Relaxed structures from a DFT study of Bi on Ge's site next to Bi on Ge's site in Ge (Fd-3m); at the measured lattice

They can include metastable forms, forms that only their symmetry keeps from distorting, and reference structures, such as a clean host or a free molecule. Many lattices were held, and may come from another functional. Learned potentials proposed many of the starting structures, and made any amorphous part.

A supercell with the defect (2 Bi and 214 Ge atoms), relaxed in r2SCAN:
216
Lattice="-16.9712 0.0001 0 -0.0001 16.9732 0 0 0 -16.9735" pbc="T T T"
Bi -1.903 9.412 -16.484
Ge -16.259 0.708 -16.26
Ge -10.583 0.731 -16.265
Ge -4.956 0.709 -16.262
Ge -13.421 3.523 -16.265
Ge -7.778 3.537 -16.265
Ge -2.124 3.524 -16.264
Ge -4.971 6.344 -16.261
Ge -10.606 6.358 -16.262
Ge -13.422 9.195 -16.267
Ge -7.791 9.191 -16.264
Ge -10.607 12.027 -16.26
Ge -7.792 14.866 -16.265
Ge -2.12 14.865 -16.267
Ge -16.25 6.321 -16.242
Ge -4.994 12.037 -16.242
Ge -13.36 14.928 -16.238
Ge -16.108 12.18 -16.029
Ge -6.363 2.127 -14.851
Ge -3.533 4.945 -14.854
Ge -9.187 4.951 -14.851
Ge -6.37 7.782 -14.854
Ge -12.008 2.121 -14.848
Ge -0.705 2.118 -14.847
Ge -14.83 4.923 -14.841
Ge -0.654 7.712 -14.785
Ge -12.019 7.774 -14.847
Ge -14.798 10.578 -14.776
Ge -9.197 10.61 -14.847
Ge -3.602 10.661 -14.785
Ge -12.006 13.447 -14.838
Ge -6.392 13.457 -14.841
Ge -0.738 13.489 -14.776
Ge -14.84 16.282 -14.838
Ge -9.194 16.279 -14.848
Ge -3.541 16.269 -14.846
Ge -13.431 0.717 -13.425
Ge -7.778 0.713 -13.435
Ge -2.125 0.709 -13.431
Ge -16.261 3.524 -13.426
Ge -10.601 3.537 -13.435
Ge -4.952 3.537 -13.435
Ge -2.127 6.344 -13.416
Ge -13.433 6.357 -13.429
Ge -7.777 6.363 -13.435
Ge -16.25 9.17 -13.393
Ge -10.606 9.19 -13.431
Ge -4.971 9.188 -13.417
Ge -13.403 12.025 -13.4
Ge -7.791 12.026 -13.426
Ge -2.146 12.037 -13.393
Ge -16.261 14.885 -13.4
Ge -10.597 14.856 -13.425
Ge -4.958 14.854 -13.429
Ge -14.843 2.122 -12.009
Ge -9.19 2.124 -12.021
Ge -3.537 2.127 -12.024
Ge -12.011 4.948 -12.021
Ge -0.702 4.941 -12.013
Ge -6.362 4.952 -12.025
Ge -14.83 7.769 -11.995
Ge -9.187 7.778 -12.024
Ge -3.534 7.781 -12.017
Ge -11.995 10.61 -12.001
Ge -6.374 10.614 -12.013
Ge -0.708 10.607 -12.011
Ge -14.847 13.44 -12.012
Ge -9.193 13.444 -12.009
Ge -3.546 13.456 -11.995
Ge -12.018 16.27 -12.019
Ge -6.367 16.276 -12.021
Ge -0.705 16.292 -12.001
Ge -16.26 0.714 -10.591
Ge -10.606 0.708 -10.605
Ge -4.953 0.713 -10.609
Ge -13.428 3.533 -10.606
Ge -7.778 3.536 -10.609
Ge -2.123 3.537 -10.609
Ge -16.261 6.353 -10.596
Ge -10.601 6.362 -10.609
Ge -4.952 6.363 -10.61
Ge -13.421 9.193 -10.596
Ge -7.778 9.193 -10.609
Ge -2.124 9.191 -10.597
Ge -16.264 12.023 -10.599
Ge -10.6 12.026 -10.591
Ge -4.962 12.026 -10.596
Ge -13.432 14.856 -10.602
Ge -7.781 14.859 -10.606
Ge -2.122 14.866 -10.595
Ge -12.019 2.119 -9.191
Ge -6.366 2.124 -9.196
Ge -0.706 2.134 -9.206
Ge -14.843 4.937 -9.194
Ge -9.19 4.948 -9.196
Ge -3.537 4.951 -9.2
Ge -12.008 7.775 -9.193
Ge -6.363 7.778 -9.2
Ge -0.705 7.774 -9.19
Ge -14.843 10.608 -9.191
Ge -9.18 10.61 -9.206
Ge -3.541 10.61 -9.19
Ge -12.022 13.442 -9.188
Ge -6.378 13.444 -9.194
Ge -0.708 13.444 -9.191
Ge -14.845 16.265 -9.188
Ge -9.195 16.268 -9.191
Ge -3.54 16.279 -9.193
Ge -13.434 0.702 -7.774
Ge -7.782 0.708 -7.781
Ge -2.123 0.731 -7.804
Ge -16.26 3.519 -7.786
Ge -10.606 3.532 -7.781
Ge -4.953 3.537 -7.785
Ge -13.431 6.353 -7.789
Ge -7.778 6.362 -7.786
Ge -2.125 6.358 -7.781
Ge -16.26 9.188 -7.78
Ge -10.583 9.192 -7.804
Ge -4.956 9.19 -7.781
Ge -13.435 12.024 -7.776
Ge -7.796 12.026 -7.786
Ge -2.128 12.027 -7.78
Ge -16.263 14.852 -7.776
Ge -10.612 14.854 -7.775
Ge -4.962 14.856 -7.789
Ge -14.845 2.116 -6.364
Ge -9.195 2.119 -6.367
Ge -3.54 2.121 -6.378
Ge -12.018 4.947 -6.369
Ge -6.366 4.948 -6.375
Ge -0.705 4.929 -6.391
Ge -14.84 7.766 -6.381
Ge -9.194 7.775 -6.378
Ge -3.541 7.774 -6.368
Ge -11.979 10.611 -6.407
Ge -6.386 10.61 -6.391
Ge -0.701 10.614 -6.376
Ge -14.857 13.431 -6.357
Ge -9.198 13.442 -6.364
Ge -3.549 13.447 -6.381
Ge -12.026 16.261 -6.36
Ge -6.368 16.27 -6.369
Ge -0.704 16.308 -6.407
Ge -16.263 0.703 -4.951
Ge -10.612 0.702 -4.953
Ge -4.962 0.717 -4.955
Ge -13.432 3.53 -4.954
Ge -7.781 3.534 -4.958
Ge -2.122 3.523 -4.965
Ge -16.262 6.327 -4.984
Ge -10.597 6.353 -4.955
Ge -4.958 6.357 -4.953
Ge -13.36 9.166 -5.027
Ge -7.791 9.193 -4.965
Ge -2.12 9.195 -4.964
Ge -10.611 12.024 -4.951
Ge -4.988 12.025 -4.984
Ge -7.784 14.856 -4.955
Ge -2.15 14.927 -5.026
Ge -16.272 12.015 -4.938
Ge -13.443 14.844 -4.944
Ge -3.546 4.923 -3.555
Ge -0.738 7.704 -3.588
Ge -6.392 7.769 -3.555
Ge -14.764 10.552 -3.622
Ge -3.611 10.578 -3.588
Ge -0.764 13.523 -3.622
Ge -12.022 2.116 -3.54
Ge -6.378 2.122 -3.543
Ge -0.708 2.119 -3.543
Ge -14.847 4.94 -3.539
Ge -9.192 4.937 -3.543
Ge -12.006 7.766 -3.546
Ge -9.196 10.608 -3.543
Ge -12.029 13.431 -3.53
Ge -6.375 13.44 -3.539
Ge -14.856 16.258 -3.53
Ge -9.198 16.266 -3.541
Ge -3.549 16.282 -3.546
Ge -16.107 8.957 -2.279
Ge -2.358 12.179 -2.278
Ge -13.435 0.703 -2.123
Ge -7.796 0.714 -2.125
Ge -2.128 0.708 -2.126
Ge -16.264 3.526 -2.122
Ge -10.6 3.519 -2.125
Ge -4.961 3.523 -2.125
Ge -13.402 6.327 -2.124
Ge -2.146 6.321 -2.136
Ge -7.791 6.353 -2.125
Ge -10.607 9.187 -2.126
Ge -4.994 9.17 -2.135
Ge -13.448 12.015 -2.114
Ge -7.789 12.023 -2.122
Ge -16.272 14.839 -2.114
Ge -10.611 14.852 -2.123
Ge -4.988 14.885 -2.124
Bi 0.002 11.317 -1.416
Ge -3.602 7.713 -0.759
Ge -14.843 2.119 -0.707
Ge -9.18 2.134 -0.708
Ge -3.541 2.118 -0.709
Ge -11.996 4.929 -0.709
Ge -6.374 4.941 -0.713
Ge -0.708 4.939 -0.706
Ge -14.798 7.704 -0.676
Ge -9.197 7.774 -0.709
Ge -12.01 10.614 -0.713
Ge -6.376 10.607 -0.706
Ge -9.196 13.444 -0.707
Ge -14.764 13.523 -0.65
Ge -3.612 13.489 -0.676
Ge -11.979 16.308 -0.711
Ge -6.386 16.292 -0.709
Ge -0.702 16.277 -0.713
